Simulation summary

| crystal | system | functional | remark | result |
|---|---|---|---|---|
| H_i close to the Si(001)–HfSiO$_{4}$ boundary | lower Si(001)/HfSiO$_{4}$ interface 2, 7.9 Å into the Si, charge +1 bonded to 2 Si, charge -1 bonded to 1 Si | HISS | one site in one model; a metastable level in HSE06; the same calculation in HSE06 missed its lab check | +1/0 CTL with respect to the VBM of Si 1.10 eV; 0/-1 CTL with respect to the VBM of Si 1.03 eV |
| H interstitial near the SiO$_{2}$/Si(001) interface (model 2) | interface 2, 7.0 Å deep in Si, 2 bonded Si neighbours when charged +1, 1 when charged -1 | r²SCAN | one site in one model; a metastable level in HSE06; its depth differs with its charge; the same calculation in HSE06 missed its lab check | 0/-1 CTL with respect to the VBM of Si 0.54 eV |
| silicon vacancy close to the Si(001)/Si$_{4}$O$_{5}$N$_{2}$ interface | 5.1 Å into Si from interface 1, 4-fold Si-coordinated site | TASK | one site in one model; one charge is only metastable; a nearby site is lower; a lower state of another sort isn't counted; the same calculation in HSE06 missed its lab check | 0/-1 CTL with respect to the VBM of Si 1.02 eV |